Calculated properties

| compound | space group | system | method | remark | result |
|---|---|---|---|---|---|
| β-Si3N4(0001) with 6.0 NH2 and 6.0 NH per nm² | - | band of the N-H stretch of NH bonded to two Si (one mode per cell) at the reacting site after the step N-H* + Hf(OMe)4 → N-Hf(OMe)3* + MeOH, 1.5 nm² cell | r2SCAN+rVV10 | the product may have lower forms | d$_{avg}$ of the bonds involved in the stretching mode 1.014 Å; longitudinal interatomic force constant (Cartesian IFC) of the bond 40.7 eV/Å² |
| InGaZnO$_{4}$ in a low-density amorphous state at 4.75 g/cm³ | - | Zn atom (bonded to 4 O; 2.56 Å from the defect) at an O vacancy with one H 4.1 Å away (charge +1; as H on metal; the missing O was bonded to 2 Ga and 1 Zn; the metals nearest to the vacant site are Zn at 2.0 Å, Ga at 2.5 Å, Ga at 3.3 Å, In at 3.6 Å and In at 3.7 Å) | r²SCAN | such values missed their lab check; a learned potential made the glass; includes a lasting rearrangement of the glass | ⁶⁷Zn quadrupolar coupling constant C_Q 29.7 MHz; η (EFG) 0.73 |
| amorphous InGaO_x (In/Ga = 3/1) | - | In atom (neighbours O at 2.12, 2.12, 2.14, 2.14 and 2.18 Å; nearest metal Ga at 3.27 Å; 2.84 Å from the defect) at interstitial H (charge +1; as a hydroxyl; nearest metals In at 2.4 Å, In at 2.6 Å, Ga at 2.8 Å, In at 2.8 Å and In at 3.0 Å) | LAK on r2SCAN geometries | such values missed their lab check, which had only other elements; a learned potential made the glass; includes a lasting rearrangement of the glass | ¹¹⁵In quadrupolar coupling constant C_Q 281 MHz; η (EFG) 0.28 |
| reactant complex of the gas-phase reaction MoH2Cp2 + Si(NH2)(OSiH3)3 → MoH(NHSi(OSiH3)3)Cp2 + H2 | - | singlet; second reactant: a molecular model of an amino group on oxide; surface modeled: silicon oxynitride | r2SCAN-D4//ωB97X-D3(BJ) | not checked against measurements | enthalpy relative to the separated reactants at 298 K -34.9 kJ mol⁻¹ |
| amorphous In-Zn oxide (In:Zn = 1:1) | - | O atom (bonded to 2 In and 2 Zn at 1.88 to 2.26 Å), defect-free, quenched sample 7 | LAK on r2SCAN geometries | such values missed their lab check; a learned potential made the glass | ¹⁷O quadrupole coupling constant (C_Q) 2.12 MHz |
| 4H-SiC | P6$_{3}$mc, #186 | Ti$_{\mathrm{Si}}$-P$_{\mathrm{Si}}$ pair, 4H polytype, charge 0, spin 1/2, on the quasi-cubic site of Si and the quasi-cubic site of Si, about C1 symmetry, nucleus: Si with 4 C at 1.84 to 1.89 Å, 3.09 Å from the atom with the most spin | HSE06 | - | Voronoi spin population of the atom 0.009 electrons; N$_{s}$↑ − N$_{s}$↓ in the atom's PAW sphere 0.003 electrons; local p-channel spin population (PAW-sphere projection) 0.005 electrons |
| oxidation of the Si–Ge bond in SiGe (modeled by the cluster SiH(OH)$_{2}$-GeH$_{3}$) by H$_{2}$O$_{2}$ combined with NH$_{3}$ in aqueous solution | - | 3 additional explicit water molecules, 1 M preassociated etchant, stepwise oxidation | ωB97M-V/C-PCM//B3LYP-D4 | this method missed its lab check | ΔG(separated reactants → reactant complex) at 25 °C 24.1 kJ mol⁻¹; G(TS1) − G(separated reactants) for Si–O bond formation with H transfer at 25 °C 41.7 kJ mol⁻¹; G(adduct intermediate) − G(separated reactants) at 25 °C 32.7 kJ mol⁻¹; Gibbs energy of the second transition state relative to the separated reactants, Ge-O forms, Si-Ge breaks, O-O breaks and 2 H transfers, 25 °C 51.5 kJ mol⁻¹; Gibbs free energy change from the separated reactants to the product complex at 25 °C -437.3 kJ mol⁻¹ |
| free-standing (101) slab of polar orthorhombic (Pca21) Hf$_{0.5}$Zr$_{0.5}$O$_{2}$ with 8 cation layers | - | polar axis: c, ordering: alternate Hf and Zr planes, adsorbate loading per face: 1 HCl per 37 Å² | r2SCAN+rVV10 | not checked against measurements; it may have no barrier to the lower form; only metastable | effective coordination number in cation layer 7, counted from the positively polarized surface 6.1; effective coordination number in cation layer 8, counted from the positively polarized surface 5.5 |
| rutile GeO$_{2}$ | P4$_{2}$/mnm, #136 | Al$_{\mathrm{Ge}}$-Al$_{\mathrm{Ge}}$ pair, charge -1, spin 1/2, about Cs symmetry, nucleus: Al with 6 O at 1.84 to 1.97 Å, part of the defect, 1.97 Å from the atom with the most spin | HSE06 | - | ²⁷Al C$_{Q}$ -4.27 MHz; quadrupole asymmetry parameter 0.05; Voronoi spin population of the atom -0.006 electrons; N$_{s}$↑ − N$_{s}$↓ in the atom's PAW sphere -0.002 electrons; local p-channel spin population (PAW-sphere projection) -0.004 electrons; d-orbital spin population in the atom's PAW sphere -0.002 electrons |
| CH$_{3}$CH* → CH$_{2}$CH* + H* on the Al-terminated D0₂₃ ZrAl$_{3}$(110) surface | - | - | rev-vdW-DF2 | - | C–H distance in the transition state, breaking bond 1.56 Å; ν$_{imag}$ of the transition state (magnitude, slab frozen) 1070 cm^-1; q$_{ads}$(TS), net Bader charge -1.57 e; ZPE correction to E$_{a}$,fwd -0.15 eV |
| theta-Al$_{2}$O$_{3}$ | - | H$_{\mathrm{i}}$-N$_{\mathrm{O}}$ pair, charge -1, spin 1/2, on the O site with 3 Al at a mean 1.83 Å, about Cs symmetry, nucleus: O with 4 Al at 1.84 to 2.00 Å, 2.38 Å from the atom with the most spin, mean of 2 alike | HSE06 | this charge is never the stable one | oxygen-17 hyperfine interaction tensor eigenvalue closest to zero -52.1 MHz; ¹⁷O principal hyperfine coupling constant (middle by magnitude) -52.4 MHz; largest-magnitude principal value of the ¹⁷O hyperfine tensor -64.2 MHz; core spin-polarisation contribution to A$_{iso}$(¹⁷O) 1.98 MHz |
| NiO(iPr-dad) adsorbed on Ni(111) | - | iPr-dad: 1,4-diisopropyl-1,4-diazabutadiene | rev-vdW-DF2 | - | nearest-neighbor distance from adsorbate Ni to surface Ni 2.33 Å; shortest N-Ni distance (adsorbate N, surface Ni) 1.91 Å; shortest C-Ni distance (adsorbate C, surface Ni) 2.01 Å; shortest O-Ni distance (adsorbate O, surface Ni) 1.88 Å; longest intra-adsorbate C-C bond length 1.53 Å; d_Ni–N of the adsorbed species 1.91 Å |
| amorphous InGaZnO_x (In/Ga/Zn molar ratio 2/3/1) | - | O atom (bonded to 1 In, 1 Ga and 2 Zn; 3.72 Å from the defect) at an O vacancy holding one H (charge -1; as H on metal; the missing O was bonded to 1 In, 2 Ga and 1 Zn; nearest metals Ga at 1.6 Å, Ga at 1.8 Å, Zn at 2.5 Å, In at 2.8 Å and Ga at 3.3 Å) | LAK on r2SCAN geometries | such values missed their lab check; a learned potential made the glass; metals trap two of the electrons, and in HSE06 such forms are almost never as stable as charge +1 | ¹⁷O quadrupole coupling constant (C_Q) -1.07 MHz |
| antiparallel-stacked bilayer MgI$_{2}$ (AbC CbA) | - | stacking sequence read from the bottom up, capital letters denote anions | HSE06-D3(BJ) on r2SCAN+rVV10 geometries | not checked against measurements; sensitive to the layer spacing, which this method didn't relax | stacking energy with respect to AbC AcB 95.13 meV per unit cell |
| nitrogen vacancy near the interface of (0001)-oriented GaN with HfO$_{2}$ | - | GaN side of interface 1, the Ga-face (0001) of GaN facing HfO$_{2}$, 1.5 Å in, 4 Ga neighbours | HSE06 | one site in one model; a metastable level; the defect moves or rebonds away from this site; includes a wider rearrangement of the stack; this method missed its lab check; includes rebonding | Franck–Condon (vertical) charge transition level, +2 → +1, above the GaN valence band edge 2.56 eV; relaxation energy after the vertical transition from charge +2 to +1 1.10 eV; Franck–Condon (vertical) charge transition level, +1 → +2, above the GaN valence band edge 0.47 eV; relaxation energy after the vertical transition from charge +1 to +2 0.99 eV; mass-weighted structural difference between the equilibrium geometries in charge states +2 and +1 3.5 amu^½ Å |
| zircon-type HfSiO$_{4}$ | - | point defect Se$_{\mathrm{O}}$, under the most favourable growth conditions for the dopant, Δμ_Se = 0 eV and Δμ_O = -3.5 eV relative to the elemental phases | r2SCAN with HSE06 band edges | not checked against measurements | formation energy at the VBM for charge state +3 -1.51 eV; formation energy at the VBM for charge state +2 0.01 eV; formation energy at the VBM for charge state +1 1.78 eV; formation energy at the VBM for charge state 0 3.96 eV; formation energy at the VBM for charge state -1 10.17 eV; formation energy at the VBM for charge state -2 15.61 eV |
| unmodified niobium (110) | - | ordered monolayer of the amine C8H19N (R-NH2 → RNH2*, R = octyl), coverage 5.21 molecules nm⁻², 2 per surface cell | optB88-vdW on rev-vdW-DF2 geometries | not checked against measurements | SAM formation energy per molecule vs the unfunctionalized surface and gas-phase precursor (negative if exothermic) -1.72 eV |
| (0001) surface of α-quartz SiO$_{2}$ with 9.7 geminal silanols per nm², after 9.7 OH/nm² have been substituted by Cl | - | one impact of a neutral 50 eV Ar atom, incidence: normal, impact parameters: 1.93 Å (Cl, 0.7 Å above origin) and 0.54 Å (O, 1.4 Å below origin), slab temperature: 0 K, depth origin: topmost host atom, positive downward | r2SCAN molecular dynamics | one trajectory, not a mean | E$_{k}$(projectile) at t = 0.8 fs 50.02 eV; E$_{k}$(projectile) at t = 5 fs 49.96 eV; E$_{k}$(projectile) at t = 9.2 fs 49.55 eV; E$_{k}$(projectile) at t = 13.4 fs 48.11 eV; E$_{k}$(projectile) at t = 17.6 fs 45.62 eV; E$_{k}$(projectile) at t = 22 fs 42.92 eV |
| amorphous HfO$_{2}$ with 6.7 F atoms/nm² | - | surface F atom (bonded to Hf, and to Al of the adsorbate; 2.2 Å below the adsorbate-free surface's top heavy atom) beside intact adsorbed AlCl3, 0.84 nm⁻² coverage | r2SCAN on r2SCAN+rVV10 geometries | one small patch, and a learned potential made the glass; the surface is metastable, as it has a lower form | ground-state partial charge on F from Bader analysis -0.85 e; Q$_{Bader}$ of F (final state, incl. core-hole charge) -0.06 e |
| rs-CaO (16-f.u. supercell, 2 Ca replaced with Ba) | - | one quasi-random cell, stress-free, space group Fmmm, pseudocubic axes a ≤ b ≤ c | LDA | not checked against measurements | a-axis length 4.812 Å; unit cell parameter b 4.812 Å; lattice constant c 4.816 Å; V$_{cell}$/Z 27.88 Å^3; largest departure of a unit-cell angle from 90° 0.4 ° |
| wurtzite GaN with Li on 2.08% of the cation sites and Si on 4.17% of the cation sites | - | stress-free, one quasi-random Ga45Si2LiN48 cell, uniform polarization reversal through the layered hexagonal structure | r2SCAN+rVV10 | - | V‡ per cation site 21.94 Å^3; c/a ratio at the saddle point 1.421; calculated electronic band gap (at the transition state) 1.9 eV |
| antiparallel CdI$_{2}$-type ZnCl$_{2}$ bilayer sliding from AbC AcB to AbC BaC stacking | - | stacking sequence read from the bottom up, capital letters denote anions | r2SCAN+rVV10 | this method missed its lab check; rough, as the fitted sliding curve is poor | shear soliton width (Frenkel-Kontorova model) 3.25 nm |
| the reaction AlH3(N(CH3)3)* → AlH2(N(CH3)3)* + H* on Rh(111) precovered with 1.9 acac per nm² | - | 1.57 nm² cell, acac: acetylacetonate | rev-vdW-DF2 | - | Al–H distance in the transition state, breaking bond 2.35 Å; ν$_{imag}$ of the transition state (magnitude, slab frozen) 375 cm^-1; q$_{ads}$(TS), net Bader charge 1.36 e; ZPE correction to E$_{a}$,fwd -0.03 eV |
| wurtzite AlN co-doped with Ca (16.7% of cation sites) and Zr (16.7% of cation sites) | - | (0001)-oriented film at -1% epitaxial strain, biaxial, one Al$_{32}$Ca$_{8}$Zr$_{8}$N$_{48}$ special quasirandom structure, uniform switching through the hexagonal layered (h-BN-type) phase | PBEsol | not checked against measurements | ΔE$_{sw}$ (switching barrier) 321.7 meV per formula unit; ΔE between final and initial polarization states, E$_{final}$ − E$_{initial}$, with dopants kept on their original sites -14.9 meV per formula unit; ferroelectric polarization P$_{s}$ along c, half of the total reversal 2P_s 116.0 μC cm⁻² |
| reaction TaCl$_{2}$Br$_{3}$(g) → TaClBr$_{3}$(g) + Cl(g) | - | - | CCSD(T)//ωB97X-D3(BJ) | not checked against measurements | bond cleavage energy at 0 K 3.51 eV |
| water attack that cleaves the Nb–N bond of the oxidized niobium nitride surface model NbO(OH)2-NHNbO(OH)2 in an aqueous medium | - | hydrolytic cleavage in neat water with 3 additional explicit waters | LC-ωPBE-D3(BJ)/SMD//B3LYP-D4 | this method missed its lab check; the change with temperature is unreliable; the metal has fewer neighbors than in many solids, so may react far more easily than its film; the metal may hold too few waters; ωB97M-V's barriers on metals are below measured ones; forms with a further bridge, which can be much lower, were left out | log10 of the Eyring rate constant per bond (s⁻¹) in pure water at 80 °C 8.3; log10 of the Eyring rate constant per bond (s⁻¹) in pure water at 160 °C 9.3 |
| ZnO | - | point defect Pd$_{\mathrm{Zn}}$, charge +2, spin 1, about C3v symmetry, nucleus: Pd with 5 O at 1.99 to 2.01 Å, part of the defect and with the most spin | r2SCAN on HSE06 geometries | - | Voronoi spin population of the atom 0.880 electrons |
| fluorosilicate glass (SiOF) with 7% F (modelled as Si36F8O68) | - | reaction Si-O + H2S → Si-SH + H-O of one molecule with one Si-O bond, at one 1.62 Å bond picked for a low transition state, with the attacked Si bonded to 1 F and 3 O, and the leaving O to 2 Si at an angle of 122° to the bond | r2SCAN+rVV10 | not checked against measurements; the glass is a bond-switching model | reactant complex energy with respect to the isolated molecule and the empty glass -0.04 eV |
| bare Cu(111) | - | Ir atom (bonded to 5 C, and to 4 Cu of the surface) of intact adsorbed (1,3-cyclohexadiene)(methylcyclopentadienyl)iridium, coverage 0.67 per nm² | PBEsol ΔSCF on r2SCAN+rVV10 geometries | not checked against measurements; partly dissociated, with a bond stretched by over 18%; less sure for a transition metal in a compound | core-level Ir 4f7/2 binding-energy shift (relative to Ir bonded to 9 C in gaseous Ir(MeCp)(chd), after adding the adsorbate-free surface's work function) -1.09 eV |
| GaN | - | Mg$_{\mathrm{Ga}}$-Fe$_{\mathrm{Ga}}$ pair, charge -1, spin 5/2, about Cs symmetry, nucleus: N with 2 Ga at 1.91 Å, 1 Fe at 1.92 Å and 1 Mg at 2.04 Å, 1.92 Å from the atom with the most spin | HSE06 | - | local p-channel spin population (PAW-sphere projection) 0.131 electrons |
| Si | - | Li$_{\mathrm{i}}$-Au$_{\mathrm{Si}}$ pair, M$_{tot}$ = 3 μ_B at q = +1, M$_{tot}$ = 2 μ_B at q = 0 | HSE06 | the spin is unsure | (0/+1) thermodynamic transition level above the valence band edge 0.25 eV; donor ionization energy (0/+1) 0.89 eV |
| O interstitial in amorphous Ga-Zn-O (Ga:Zn = 5:1) | - | site whose relaxed geometry at charge 0 is a peroxide anion, neighbors Ga at 1.92 and 2.02 Å for one O, Zn at 1.99 Å and Ga at 2.05 Å for its partner, E$_{F}$ at the bottom of the conduction band, ½O$_{2}$ as reference | HSE06 (relaxed in HSE06) | a learned potential made the glass; not checked against measurements, and a related check on crystals missed; one site in one model | formation energy in charge state 0 1.57 eV; formation energy in charge state -1 -0.27 eV; formation energy in charge state -2 -2.28 eV |